First-principles data

Within PET-OMat-S+D3(BJ) (machine-learned potential), neutral Cu in an interstitial position (Cu_i) in trigonal ZrS2 (P-3m1, trigonal) (S-rich chemical potentials, 27 atoms per supercell, biaxial ε∥ = -4.5% in (0001)) is found to have a formation energy of -0.33 eV. S substituting for Br (site 2 of 2) in CsBrF4 (C2/m) (1 in 4) was studied in GGA-PBEsol, where its lattice constant a equals 8.871 Å, its lattice constant b equals 12.13 Å, its lattice constant c equals 5.578 Å, its mean distance from the doped site to its 4 nearest neighbours equals 1.788 Å and its change in volume per atom equals -1.010 %. The (11-20) surface of Hg2SeTe (P3m1) (4.6 Å film) was studied in PET-OMat-S (machine-learned potential), where its surface energy equals 0.05 J/m². A neutral N-site vacancy (V_N) (site 1 of 2) in monoclinic AlSc3Y2N6 (C2/m, monoclinic) (supercell size: 36 atoms, reference: pure elements) was studied in r²SCAN (remark: doubtful: it includes the strain energy of another functional's geometry), where its formation energy equals 3.61 eV. Within r²SCAN, an ultrathin sheet of WNbTe3S is found to have a formation energy of -0.45 eV per atom. Ga substituting for Ge in BeGeAs2 (R3m) (1 in 7) was studied in GGA-PBEsol, where its density of states within about 0.4 eV of the Fermi level equals 0.129 states/eV per atom. Within GGA-PBEsol, a Zn dopant on a Ga site (Zn_Ga) in monoclinic Ga2InAs2Sb (Cm, monoclinic) (1 in every 10, with -1% equibiaxial strain parallel to (001) in the ordered crystal's frame) is found to have a lattice constant a of 7.281 Å, a lattice constant b of 12.54 Å, a lattice constant c of 4.149 Å, a mean distance from the doped site to its 4 nearest neighbours of 2.482 Å and a change in volume per atom of -0.533 %. Within HSE, an ultrathin sheet of monoclinic BiSb3Te6 (Pm, monoclinic) (2-layer slab) is found to have an electron affinity of 4.25 eV. A Sn dopant on a Sc site (Sn_Sc) (site 1 of 2) in orthorhombic In2Sc3N5 (Immm, orthorhombic) (on 1 of 9 sublattice sites) was studied in LDA, where its substitution energy equals 5.55 eV. The (010) surface of B4N3P (Cm) (6.8 Å film) was studied in GGA-PBEsol, where its mean distance to the nearest neighbour equals 1.564 Å, its distance between the film's outermost nuclei equals 6.476 Å and its shortest distance between two atoms equals 1.427 Å. Within AM05, tetragonal Ni2LuB2C (100) (I4/mmm, tetragonal) (6.9 Å thick film) (remark: doubtful: it includes the strain energy of another functional's geometry) is found to have a surface energy of 2.72 J/m². An ultrathin sheet of monoclinic ZrHfS4 (P2/m, monoclinic) (2-layer slab) was studied in PBE0+D3(BJ), where its ionization potential equals 7.32 eV.